DFT results

HSE06 ΔSCF on r²SCAN+rVV10 geometries gives a C atom (in CHF2; bonded to H and 2 F, and to N of the surface) of reacted CF2 (turned into CHF2 (with H from the slab, on N)) on AlN(0001) with 0.75 ML NH2 and 0.25 ML NH3 together capping every top Al atom (coverage 1.00 per nm²) (remark: not checked against measurements; the slab has an unscreened polarization field; other products may be lower) a core-level C 1s binding-energy shift (relative to C bonded to 2 F in gaseous CF2) of -4.58 eV.
r²SCAN ΔSCF on r²SCAN+rVV10 geometries predicts that a surface O atom (bonded to H and 2 Al, and to Ga of the adsorbate; donating 2 H bonds to O; 0.1 Å above the adsorbate-free surface's top heavy atom) beside intact adsorbed GaMe3 on hydroxylated α-Al2O3(0001) slab carrying 15.3 bridging OH groups per square nanometer of surface (coverage 0.73 per nm²) (remark: its lab check passed, but had no case like this) has a core-level O 1s binding energy (from the vacuum level of the adsorbate-free surface, calibrated to one measured line) of 536.04 eV, a core-level O 1s binding-energy shift (relative to the substrate's own line) of 1.80 eV, an initial-state part of the O 1s shift (relative to the substrate's own line) of 1.51 eV and a final-state (screening) part of the O 1s shift (relative to the substrate's own line) of 0.29 eV.
PBE0-D3(BJ)//ωB97X-D3(BJ) predicts that the gas-phase reaction MoOCl4 + SiH(OSiH3)3 → MoH(OSi(OSiH3)3)Cl4 (second reactant: a molecular model of a hydride; surface modeled: silica) (remark: not checked against measurements) has an activation enthalpy at 298 K (from separated reactants, singlet path) of 81.1 kJ/mol.
transition-state theory on HSE06-D3(BJ)//r²SCAN+rVV10 predicts that the reaction O-H* + Ru(EtCp)2 → O-Ru(EtCp)* + EtCpH (Ru(EtCp)2 = bis(ethylcyclopentadienyl)ruthenium) at a full inhibitor layer of (dimethylamino)trimethylsilane (bound by SiMe3(NMe2) + H* → SiC3H9* + C2H7N; 2.5 per nm²), less one molecule per cell, on low-cristobalite SiO2(101) carrying 4.9 single (non-geminal) silanols per nm² (1.63 nm² cell, gas at 10 Pa) (remark: not checked against measurements; the separated products may be too high; with estimated vibrations) has a Arrhenius activation energy of desorption of the gaseous product (250 °C) of 0.99 eV and a log10 of the rate constant of desorption of the gaseous product in s⁻¹ (250 °C) of 8.2.
r²SCAN with half a core hole gives an O atom (neighbours Ga at 1.88 Å (which has 4 O), Ga at 1.91 Å (4 O), In at 2.19 Å (5 O), In at 2.55 Å (6 O); 2.25 Å from the defect) at an O vacancy (charge +2; the missing O was bonded to 4 In and 1 Ga; nearest metals Ga at 2.2 Å, In at 2.2 Å, In at 2.4 Å, In at 2.5 Å and In at 2.6 Å) in amorphous In-Ga-O with In:Ga = 3:1 (1 eV broadening, energy scale calibrated to ZnO's measured peak) (remark: not checked against measurements; a learned potential made the glass; includes a lasting rearrangement of the glass) a peak cross-section of the O K-edge absorption (1st of 2 peaks) of 1.12 Mb and a peak cross-section of the O K-edge absorption (2nd of 2 peaks) of 0.84 Mb.
transition-state theory on optB88-vdW//r²SCAN+rVV10 predicts that the reaction RuCpEt(CO)2 → Ru(C5H5)(CO)2* + Et* (RuCpEt(CO)2 = dicarbonyl(cyclopentadienyl)(ethyl)ruthenium) on a-HfO2 (6.7 OH/nm²) (1.19 nm² cell, gas at 10 Pa) (remark: r2SCAN+rVV10 missed its lab check on sticking probabilities; a lower path may exist; a structure isn't fully relaxed; one patch of a glass that a learned potential made; the saddle may be that of another motion; with estimated vibrations) has a log10 of the rate constant of the reaction from the adsorbed state in s⁻¹ (250 °C) of -10.3.
rev-vdW-DF2 gives CH2C on the Si-terminated C49-TiSi2(021) surface (a < c < b) a net Bader charge on the adsorbate of -2.15 e, a work function change on adsorption (one adsorbate per 1.36 nm²) of -0.17 eV and a highest harmonic wavenumber of the adsorbate of 3030 cm-1.
TASK on r²SCAN geometries gives SnO2 (P42/mnm) with Br on 2.08% of the O sites (1.1×10²¹ cm⁻³) (periodic array of neutral dopants, at the undoped r2SCAN lattice, site symmetry m, no spin-orbit coupling) (remark: the same calculation in HSE06 missed its lab check; another form is close in energy, and other methods may prefer it) a calculated change in the band gap on doping (between the host-like band edges) of -0.018 eV.
DFT (r2SCAN) gives the Ta interstitial in FeSi-type RuSi in #198 (remark: the guest may have taken a host atom's site) a distance from the Ta atom to its nearest neighbour, Ru (charge +3) of 2.49 Å, a distance from the Ta atom to its nearest neighbour, Ru (charge +1) of 2.48 Å and a distance from the Ta atom to its nearest neighbour, Si (charge 0) of 2.47 Å.
RPA+rSE@PBEsol//r²SCAN+rVV10 gives AlMe3 adsorbed on bare anatase TiO2(101) (coverage 0.86 per nm², intact) (remark: not checked against measurements; counts from the monomer, though the vapour can be largely dimers) an adsorption energy (negative if bound) of -1.79 eV.
r²SCAN+rVV10 gives the reaction Si3H8(g) → SiH(SiH3)2* + H* (dissociative adsorption) at neighbouring atoms of two dimers in one row (bare Ge and bare Ge) on clean Si(001)-2×1 (2.36 nm² cell) (remark: not checked against measurements) an adsorption energy before reaction (negative if bound) of -0.71 eV.
transition-state theory on PBEsol with r²SCAN+rVV10's prefactor predicts that a single Al adatom on Al(111) with Zn in a quarter of its top layer (remark: not checked against measurements; the added element's arrangement is assumed; only a scale, as the barrier is under 3 kT) has a rate per path of hopping in the easiest direction (400 °C) of 2.9e+11 s⁻¹.
hybrid DFT (HSE06) gives F on O's site next to N on O's site in cubic Y2O3 in Ia-3 (in its lowest form at each charge) (remark: the pair may not be bound; an unsure charge correction; not checked against measurements) a relaxation volume (charge +3, Fermi level at the valence band top) of 8.2 Å³ and a relaxation volume (charge +3, Fermi level at the conduction band bottom) of 22.1 Å³.
LAK + Landauer transport predicts that the asymmetric 61.9° grain boundary (1 -5 5)/(-7 -1 1) (Σ17) in fcc Rh (remark: the same calculation in r2SCAN missed its lab check) has a specific resistance of 0.321 fΩ m², a mean electron reflection probability (incident from the (1 -5 5) grain) of 42.5 %, a mean electron reflection probability (incident from the (-7 -1 1) grain) of 43.7 % and a Landauer conductance per area of 1.344 ×10¹⁵ S/m².
hybrid DFT (HSE06) gives an N vacancy near the interface of Si3N4 on the polar faces of Al0.25Ga0.75N (3.7 Å into the amorphous Si3N4 from interface 2, the N face, (000-1), of Al0.25Ga0.75N against Si3N4, at a site bonded to 3 Si) (remark: one site in one model; the carrier is trapped on other atoms nearby; this method missed its lab check) an isotropic N-14 hyperfine coupling of the atom with the most spin (charge state 0) of 27.3 MHz.
ωB97M-V//ωB97X-D3(BJ) gives the gas-phase dissociative ionization e⁻ + Nb(OEt)3 → Nb(OEt)2⁺ + OEt + 2 e⁻ (remark: not checked against measurements; a structure keeps a stray imaginary mode) a thermochemical threshold energy at 0 K of 10.65 eV.